Calculated properties

We ran SevenNet-l3i5 (machine-learned potential) on CoNi2Pb (space group P4/mmm) (remark: without LO-TO splitting) and found that its top zone-centre optical mode is 216 cm^-1.

We ran PET-MAD-S 1.6+D3(BJ) (machine-learned potential) on Si2HCl5 (space group P21/c) (at 1.5 GPa) (remark: without LO-TO splitting) and found that its top zone-centre optical mode is 2327 cm^-1.

When Pb4ZnTe5 (space group C2/m) is calculated with MACE-MPA-0 (machine-learned potential) (remark: without LO-TO splitting), the top zone-centre optical mode is 126 cm^-1.

When Ba2SrSb2 (space group P-3m1) is calculated with r2SCAN (remark: without LO-TO splitting), the top zone-centre optical mode is 119 cm^-1.

We ran MEAM (force field) on MnFe5Co6 (space group Cmmm) (remark: without LO-TO splitting) and found that its top zone-centre optical mode is 391 cm^-1.

We ran PET-OMAD-S+D3(BJ) (machine-learned potential) on LaH2Br (space group R-3m) (remark: without LO-TO splitting) and found that its top zone-centre optical mode is 1082 cm^-1.

When C10H22MnN4O16P4 (space group P-1) (at 2.5 GPa) is calculated with r2SCAN+rVV10 (remark: without LO-TO splitting), the top zone-centre optical mode is 3648 cm^-1.

When C10H4F3NO2S (space group P21/c) (under 2 GPa pressure) is calculated with rVV10 (remark: without LO-TO splitting), the top zone-centre optical mode is 3218 cm^-1.